Simulation summary

Formula & Space group & Method & Result \\
\hline
In4GaYN6 & P3 & SevenNet-l3i5+D3(BJ) (machine-learned potential) & volume 15 Å³ per atom \\
SnSi7C3Ge5 & R3m & r2SCAN meta-GGA & density of states within about 0.4 eV of the Fermi level 0.087 states/eV per atom \\